Simulation summary

* Sc3Sb2AsSe3Te6, sheet: PW91 (remark: doubtful: it includes the strain energy of another functional's geometry) enthalpy of mixing from the two-dimensional end members ScSbSeTe<sub>2</sub> and ScAsSeTe<sub>2</sub> of the same structure type -0.470 meV atom⁻¹